Simulation summary

Formula	Symmetry	Functional	Compression modulus [GPa]	measured
tetragonal Hf2Sb2H	P-4m2	DFT-r2SCAN	60	-
TiSn2O6	P42/mnm	r2SCAN+U	217	-
tetragonal ordered CdTe0.5Se0.5	I-42d	r2SCAN+rVV10	48	-
D022 Pd3Tl	-	DFT-r2SCAN	150	-
BaZrTeO6	P-31c	r2SCAN+rVV10	92	-
tetragonal Ni14ZnSi	I4/mmm	DFT-r2SCAN	212	-
rhombohedral Ti3Nb3Sn2	R32	DFT-r2SCAN	143	-
triclinic FeCu3Si8P12	P1	DFT-r2SCAN	103	-
triclinic Mg8CdZn3Te12	P1	r2SCAN+rVV10	42	-
kesterite Cu2ZnSnSe4	I-4	DFT-r2SCAN	64	-
monoclinic CsAuTe2Se	C2/c	r2SCAN+rVV10	18	-
orthorhombic Ag7CuCr8Hf8S32	Fmm2	DFT-r2SCAN	83	-
monoclinic Ba19In9N9	C2/m	DFT-r2SCAN	26	-
2H delafossite cuprous ferrite	-	r2SCAN+U	159	CuFeO2 (delafossite): bulk modulus 156 GPa (powder, 3rd-order Birch-Murnaghan fit to 10 GPa, high-pressure XRD)
tetragonal Ba2GeSb4S10	P4_2/mbc	r2SCAN+rVV10	26	-
In2TeSe	Pm	DFT-r2SCAN	17	-